DFT results

r2SCAN+rVV10//rev-vdW-DF2 predicts that CHCH2CHC* → CCH2CHC* + H* on Ru(0001) (remark: not checked against measurements) has a ΔE_rxn (species adsorbed separately) of -0.51 eV. binary-encounter-Bethe (BEB) theory on Hartree-Fock orbitals with an ωB97M-V threshold gives gaseous TaFCl (name: chlorofluorotantalum) (remark: not checked against measurements; Hartree-Fock's electronic state may differ from DFT's; a ground state's spin is unsure) an electron-impact ionisation rate coefficient for Maxwellian electrons at kT = 2 eV of 4.1e-16 m³/s, an electron-impact ionisation rate coefficient for Maxwellian electrons at kT = 3 eV of 2.7e-15 m³/s, an electron-impact ionisation rate coefficient for Maxwellian electrons at kT = 5 eV of 1.5e-14 m³/s and an electron-impact ionisation rate coefficient for Maxwellian electrons at kT = 10 eV of 6.8e-14 m³/s. transition-state theory on r2SCAN+rVV10 gives one H2 molecule in organosilicate glass (SiCOH) with CH2 as a quarter of its bridges (modelled as Si32C16O48H32) (at one cell's bottleneck, in a ring of 9 Si, 3 C and 6 O atoms, centred 1.06 Å from the nearest atom of the undisturbed glass, closest contact H to H 1.94 Å) (remark: not checked against measurements; the glass is a bond-switching model; uncertain by an order of magnitude or more; a real film may be far more permeable) a decadic logarithm of the gas permeability coefficient in mol·m⁻¹·s⁻¹·Pa⁻¹ for that cell at infinite dilution and 25 °C of -22.2, a decadic logarithm of the gas permeability coefficient in mol·m⁻¹·s⁻¹·Pa⁻¹ for that cell at infinite dilution and 200 °C of -18.8 and a decadic logarithm of the gas permeability coefficient in mol·m⁻¹·s⁻¹·Pa⁻¹ for that cell at infinite dilution and 400 °C of -17.1. HSE06 + Boltzmann transport with a constant mean free path predicts that δ′-Ti2N (r2SCAN-relaxed structure) (remark: the same calculation in r2SCAN missed its lab check; the mean Hall coefficient's sign depends on the scattering that is assumed) has an ordinary Hall coefficient for B ∥ a and ωcτ ≪ 1 at 295 K (RH < 0 for electrons) of -0.275 ×10⁻¹⁰ m³/C, a RH (ordinary, B → 0, B ∥ c, T = 295 K, negative if electron-like) of -0.791 ×10⁻¹⁰ m³/C and a directional mean of the ordinary Hall coefficient for ωcτ ≪ 1 at 295 K (RH < 0 for electrons) of -0.447 ×10⁻¹⁰ m³/C. HSE06-D3(BJ)//r2SCAN+rVV10 gives the reaction PH3(g) → PH2* + H* (dissociative adsorption) at the two atoms of one dimer (bare Si and bare Si) on clean Si(001)-2×1, with one Ge atom in the nearest like top site that isn't bonded to the site (2.36 nm² cell) (remark: r2SCAN+rVV10 missed its lab check on barriers) a TS energy vs. separated reactants of -0.61 eV and an energy barrier of the reverse step of 1.79 eV. optB88-vdW//rev-vdW-DF2 gives adsorbed N2H4 on the iridium (111) surface already bearing 1.2 methylcyclopentadienyl groups per square nanometer (in-plane cell area 1.61 nm²) (remark: the same calculation in rev-vdW-DF2 missed its lab check on clean surfaces; the clean surface's cell may differ in width) an adsorption energy penalty vs. the clean surface (positive = weaker binding) of 0.24 eV. CCSD(T)//PBE0-D3(BJ) gives the gas-phase reaction Te(NMe2)2 + NH3 → Te(NH2)(NMe2) + HNMe2 (remark: not checked against measurements; the barrier from the reactants' complex may be much higher) a one-step activation enthalpy at 298 K relative to the separated reactants of 77.2 kJ/mol. ωB97M-V//ωB97X-D3(BJ) gives the gas-phase electron-impact dissociative ionization BiO + e⁻ → Bi⁺ + O + 2e⁻ (remark: not checked against measurements; an atom's spin-orbit lowering may be too small) a thermochemical onset at 0 K of 10.74 eV. hybrid DFT (HSE06) predicts that interstitial Co (Co_i) in hexagonal BN has a closest cobalt–nitrogen distance, charge state +2 of 2.21 Å, a closest cobalt–nitrogen distance, charge state +1 of 2.24 Å, a closest cobalt–boron distance, charge state 0 of 2.04 Å and a closest cobalt–boron distance, charge state -1 of 1.89 Å. hybrid DFT (HSE06) gives substitutional Mn on the Hf site (Mn_Hf) in m-HfO2 (charge -1, spin 2, about C1 symmetry, nucleus: Hf with 7 O at 2.04 to 2.25 Å, 3.1 Å from the atom with the most spin) (remark: hardly checked against measurements for such a metal; the isotropic part lacks core polarization) a ¹⁷⁷Hf principal hyperfine coupling constant (smallest in magnitude) of 4.31 MHz, an intermediate-magnitude principal value of the ¹⁷⁷Hf hyperfine tensor of 4.72 MHz and a ¹⁷⁷Hf A-tensor eigenvalue of largest magnitude of 5.39 MHz. r2SCAN+rVV10 predicts that the band of the bend of OH bonded to Si (mixed with the Si-O stretch of OH bonded to Si; the higher in wavenumber of 2 such; 2 modes per cell) at the reacting site before the step O-H* + O-MoCl4* → (O)2MoCl3* + HCl (earlier: MoCl5 binds at O-H and loses Cl as HCl) on amorphous SiO2 with 4.1 OH per nm² (1.5 nm² cell) (remark: such values missed their lab check in r2SCAN+rVV10; one small patch, and a learned potential made the glass) has an intensity-weighted centroid of the harmonic frequencies of 879 1/cm. r2SCAN-D4/SMD//B3LYP-D4 gives the aqueous cleavage of the Si-Si bond of Si(OH)3-SiH3 (a cluster model of silicon) by HF (4 further explicit waters, etchant at 1 mol/L, an alternative to the lowest path found, associative path) (remark: this method missed its lab check) an overall free-energy barrier ΔG‡ (25 °C, largest climb from the reactants or any earlier minimum) of 66.0 kJ/mol.